First-principles data

At the r2SCAN+rVV10 level, a single W atom adsorbed on a pseudomorphic Mo bilayer on Ru(0001) (remark: the added element's arrangement is assumed) shows a nearest-neighbor Mo distance at the saddle point of the minimum-barrier hop of 2.39 angstrom, an adatom z coordinate at the saddle point of the easiest hop, with the clean surface's topmost atom at z = 0 of 1.76 angstrom, a net atomic charge from Bader analysis at the saddle of the easiest hop of -0.09 e and a magnitude of the adatom's Hirshfeld spin moment at the transition state of the lowest-barrier hop of 0.00 μ_B.
According to transition-state theory on ωB97M-V//r2SCAN+rVV10, the reaction Be (adatom) + Ga (top layer) → Be (top layer) + Ga (adatom) (an adatom's exchange into the top layer) on clean GaP (110) (A = 1.25 nm² per surface cell) (remark: not checked against measurements) has a log k (base 10, s⁻¹), 400 °C of 9.6, a log k (base 10, s⁻¹), 550 °C of 10.2 and a log k (base 10, s⁻¹), 700 °C of 10.6.
At the harmonic transition-state theory on RPBE//rev-vdW-DF2 level, the HfSi(210) surface reaction SiF₂I* → SiF₂* + I* (Si-terminated slab, cell edges b < c < a) shows a log10 of the forward rate constant in s⁻¹ at 200 °C of 12.0, a log10 of the forward rate constant in s⁻¹ at 300 °C of 12.1, a log10 of the forward rate constant in s⁻¹ at 400 °C of 12.2 and a log10 of the backward rate constant in site⁻¹ s⁻¹ at 300 °C and unit coverages of 11.4.
According to r2SCAN, a Co-for-Mg substitution in magnesium oxide (spin magnetic moments of 2 and 3 μB in charge states +1 and 0, respectively, metastable in charge state +1) (remark: a lower electronic state was found; such values missed their lab check) has a free-to-bound emission linewidth at 0 K (electron capture in charge state +1) of 0.75 eV.
According to rev-vdW-DF2, the reaction NO* → N* + O* on Al-terminated NiAl(100) (remark: this method missed its lab check) has a forward activation barrier from the adsorbed reactant of 0.03 eV.
According to harmonic transition-state theory on r2SCAN+rVV10//rev-vdW-DF2, the reaction TiCpCl3* → TiCl3* + (Cp)* on Al-terminated γ-TiAl(110) precovered with 7.3 CH3 per nm² (in-plane cell area 1.37 nm²) (remark: the same calculation in rev-vdW-DF2 missed its lab check on clean surfaces' barriers; the saddle has no imaginary mode on a rigid slab; the surface itself rearranges; the energy of spin polarization is rev-vdW-DF2's; the program warned about an electronic state; counts from the reactant's rearranged layer; a lower path may have been missed; DFT didn't follow the whole path; the slab's lower magnetic state isn't used; may be too fast, as any rise to the separated fragments isn't counted) has a log10 of the reactive sticking coefficient at 300 °C, neglecting site blocking by the layer of -10.8.
At the r2SCAN level, a Zn atom (bonded to 4 O; 3.86 Å from the defect) at interstitial H (charge -1; as H on metal; nearest metals Zn at 1.6 Å, Ga at 1.7 Å, Ga at 3.1 Å, Zn at 3.2 Å and Zn at 3.4 Å) in amorphous Ga-Zn mixed oxide with a molar Ga-to-Zn ratio of 1:5 (remark: not checked against measurements; a learned potential made the glass; usually not the lowest form at this charge; without the cell's charged background, about 0.2 eV higher per unit of positive charge; with the core hole its sign may differ) shows a Zn 1s binding energy shift without final-state effects, relative to the Zn average in the defect-free film of -0.15 eV and an initial-state Zn 1s core-level binding energy shift relative to the same atom in the defect-free structure of -0.01 eV.
According to transition-state theory on RPBE, the Sb monomer at an A step (square microfacet) on Co(0001) (remark: the same calculation in r2SCAN+rVV10 missed its lab check on barriers; the prefactor is assumed, and may be tenfold off) has a step-edge exchange rate per path for adatom descent at 25 °C of 340000 s⁻¹, a step-edge exchange rate per path for adatom descent at 100 °C of 7.1e+06 s⁻¹, a step-edge exchange rate per path for adatom descent at 250 °C of 2.2e+08 s⁻¹ and a step-edge exchange rate per path for adatom descent at 400 °C of 1.5e+09 s⁻¹.
At the RPBE//rev-vdW-DF2 level, the splitting of surface-bound SiH₄ into adsorbed SiH₃ and one hydrogen adatom on the silicon-terminated (101̄2) face of TaSi₂ precovered with 7.9 bromine atoms per square nanometer (in-plane cell area 1.53 nm²) (remark: the surface itself rearranges; it may split as it lands; the layer has a lower arrangement that the search missed; the layer rearranges into a higher form than its reference, and a lower one may exist; may include a further rebuilding of the surface; getting through the layer probably has a higher barrier; the reactant is unbound in this method, so this means little) shows a forward activation barrier from the adsorbed reactant of 1.74 eV.
According to HSE06, a K-for-Al substitution in aluminum antimonide (using elemental reference phases for the atomic chemical potentials) (remark: not converged with the cell's size; not checked against measurements) has an E_form at the VBM (q = 0) of 2.93 eV.
According to HSE06 + transition-state theory with r2SCAN prefactors, interstitial hydrogen in amorphous indium gallium tin oxide (In:Ga:Sn = 4:1:1) (averaged over sites) (remark: a learned potential made the glass; not checked against measurements) has a log10 of the intersite proton jump rate in Hz at 100 °C, lowest-barrier hop between O sites, charge state +1 of 3.2, a log10 of the intersite proton jump rate in Hz at 250 °C, lowest-barrier hop between O sites, charge state +1 of 6.1 and a log10 of the intersite proton jump rate in Hz at 400 °C, lowest-barrier hop between O sites, charge state +1 of 7.7.
According to HSE06 ΔSCF on r2SCAN geometries, the Cl–La complex (Cl_O–La_Al) in α-alumina (R3̄c, no. 167) (charge +1, atom: Cl with 3 Al at 2.14 to 2.24 Å, 1 La at 2.66 Å and 7 O at 2.68 to 2.76 Å, part of the defect) (remark: such values missed their lab check, which had only other elements) has a ΔE_B(Cl 2p) relative to Cl_O (q = +1) of -0.38 eV.